First-principles data

Formula	Case	Functional	Remark	Thermodynamic threshold (T = 0 K) [eV]
the gas-phase dissociative electron attachment e⁻ + PFBr2 → PBr2⁻ + F	-	r2SCAN-D4//ωB97X-D3(BJ)	not checked against measurements	3.18
CrS + S⁺ + 2e⁻ channel in the electron ionization of gas-phase CrS₂	-	r2SCAN-D4//ωB97X-D3(BJ)	not checked against measurements	14.13
gas-phase ion-pair formation e⁻ + SiMe(NMe2)2 → Si(NMe2)2⁺ + CH3⁻ + e⁻	-	B2GP-PLYP-D3(BJ)//ωB97X-D3(BJ)	not checked against measurements	9.13
RuS + S⁺ + 2e⁻ channel in the electron ionization of gas-phase RuS₂	-	r2SCAN-D4//ωB97X-D3(BJ)	not checked against measurements; a ground state's spin is unsure	14.37
dissociative electron attachment to gas-phase AsOI yielding I⁻ and AsO	-	PBE0-D3(BJ)//ωB97X-D3(BJ)	not checked against measurements	-0.68
the gas-phase ion-pair formation e⁻ + SiHClBrI → SiHClBr⁺ + I⁻ + e⁻	-	ωB97M-V//ωB97X-D3(BJ)	not checked against measurements	7.77
gas-phase dissociative ionization e⁻ + InCl2(NHtBu) → InCl2 + NHtBu⁺ (rearranged) + 2 e⁻	-	PBE0-D3(BJ)//ωB97X-D3(BJ)	not checked against measurements	7.52
gas-phase ion-pair dissociation e⁻ + GaClBr₂ → GaClBr⁺ + Br⁻ + e⁻	-	PBE0-D3(BJ)//ωB97X-D3(BJ)	not checked against measurements	8.23
gas-phase dissociative electron attachment e⁻ + Cu(acac)(NCMe) → Cu(NCMe)⁻ (as loosely held pieces) + acac	NCMe: acetonitrile, acac: acetylacetonato	r2SCAN-D4//ωB97X-D3(BJ)	not checked against measurements	3.23
the gas-phase ion-pair formation e⁻ + AlCl(OH2) → AlCl⁻ + H2O⁺ + e⁻	-	CCSD(T)//ωB97X-D3(BJ)	not checked against measurements	12.68
gas-phase dissociative electron attachment e⁻ + CF3CH=CF2 → CF2=CH⁻ + CF3	parent molecule: 1,1,3,3,3-pentafluoropropene	ωB97M-V//ωB97X-D3(BJ)	not checked against measurements	2.89
the gas-phase dissociative electron attachment e⁻ + HfF4(PH3) → HfF3(PH3) + F⁻	-	B2GP-PLYP-D3(BJ)//ωB97X-D3(BJ)	not checked against measurements	3.64
gas-phase dissociative electron attachment e⁻ + InMe3(NMe3) → InMe2(NMe3) + CH3⁻	-	PBE0-D3(BJ)//ωB97X-D3(BJ)	not checked against measurements	2.81
gas-phase dissociative electron attachment e⁻ + B(O)Me → BMe + O⁻	-	B2GP-PLYP-D3(BJ)//ωB97X-D3(BJ)	not checked against measurements	7.94
the gas-phase dissociative ionization e⁻ + 2-C4F8 → CF3CFCF⁺ (rearranged) + CF3 + 2 e⁻	parent molecule: (E)-octafluoro-2-butene	ωB97M-V//ωB97X-D3(BJ)	-	11.80
dissociative electron attachment to gas-phase MgI(NH₂) yielding I⁻ and Mg(NH₂)	-	CCSD(T)//ωB97X-D3(BJ)	not checked against measurements	0.55
the gas-phase dissociative electron attachment e⁻ + Co(MeCp)(CO)2 → Co(CO)2 + MeCp⁻	-	B2GP-PLYP-D3(BJ)//ωB97X-D3(BJ)	not checked against measurements; spin-contaminated	2.21
the gas-phase dissociative ionization e⁻ + Ru(PhEt)(dmbd) → Ru(dmbd)⁺ + PhEt + 2 e⁻	PhEt: ethylbenzene, dmbd: 2,3-dimethylbutadiene	ωB97M-V//ωB97X-D3(BJ)	not checked against measurements	9.15
gas-phase dissociative electron attachment e⁻ + Cu(OH)(Me-amd) → Cu(Me-amd) + OH⁻	Me-amd: N,N'-dimethylacetamidinato	B2GP-PLYP-D3(BJ)//ωB97X-D3(BJ)	not checked against measurements	0.87
gas-phase dissociative ionization e⁻ + TiCl2(NMe2)2 → TiCl2(NMe2)⁺ + NMe2 + 2 e⁻	-	ωB97M-V//ωB97X-D3(BJ)	not checked against measurements	10.75
gas-phase dissociative electron attachment e⁻ + HfPhCl3 → HfCl3 + Ph⁻	-	ωB97M-V//ωB97X-D3(BJ)	not checked against measurements	2.73
gas-phase dissociative electron attachment e⁻ + ZnMe2(PH3) → ZnMe(PH3) + CH3⁻	-	r2SCAN-D4//ωB97X-D3(BJ)	not checked against measurements	3.01
HfCl(OH) + Cl⁺ + 2e⁻ channel in the electron ionization of gas-phase HfCl₂(OH)	-	CCSD(T)//ωB97X-D3(BJ)	not checked against measurements; the spin-orbit correction may lower a closed shell slightly too much	17.89
the gas-phase dissociative electron attachment e⁻ + CoH2Cl → CoHCl + H⁻	-	B2GP-PLYP-D3(BJ)//ωB97X-D3(BJ)	not checked against measurements; a ground state's spin is unsure; a species has a lower, rearranged form	0.36
gas-phase dissociative electron attachment e⁻ + GaMe2(OH2) → GaMe(OH2) + CH3⁻	-	PBE0-D3(BJ)//ωB97X-D3(BJ)	not checked against measurements	1.61
the gas-phase ion-pair formation e⁻ + PbOF2 → PbOF⁺ + F⁻ + e⁻	-	r2SCAN-D4//ωB97X-D3(BJ)	not checked against measurements; a ground state's spin is unsure	8.94
gas-phase ion-pair dissociation e⁻ + H₂O₂ → HO₂⁺ + H⁻ + e⁻	parent molecule: hydrogen peroxide	r2SCAN-D4//ωB97X-D3(BJ)	not checked against measurements	13.82
gas-phase dissociative electron attachment e⁻ + B(CH2Ph)Cl2 → BCl2⁻ + CH2Ph	-	r2SCAN-D4//ωB97X-D3(BJ)	not checked against measurements	2.46
dissociative electron attachment to gas-phase TeHBr yielding H⁻ and TeBr	-	PBE0-D3(BJ)//ωB97X-D3(BJ)	not checked against measurements	1.89
dissociative electron attachment to gas-phase Si₂F₆ yielding SiF₃SiF₂⁻ + F	parent molecule: hexafluorodisilane	ωB97M-V//ωB97X-D3(BJ)	not checked against measurements	4.12
the gas-phase dissociative ionization e⁻ + RhClBr2 → RhBr2⁺ + Cl + 2 e⁻	-	r2SCAN-D4//ωB97X-D3(BJ)	not checked against measurements; a ground state's spin is unsure	11.78
gas-phase ion-pair dissociation e⁻ + AlCl(NH₃) → Al(NH₃)⁺ + Cl⁻ + e⁻	-	B2GP-PLYP-D3(BJ)//ωB97X-D3(BJ)	not checked against measurements	6.47